We ran r2SCAN+rVV10 shifted to the HSE06 gap on F2NiS6 in C2/m and found that its long-wavelength refractive index is 2.26, its optical dielectric constant is 5.12, its n(589 nm) is 2.37, its long-wavelength Δn is 0.543, its birefringence value (Δn) at λ = 589 nm is 0.612 and its Abbe no. is 14.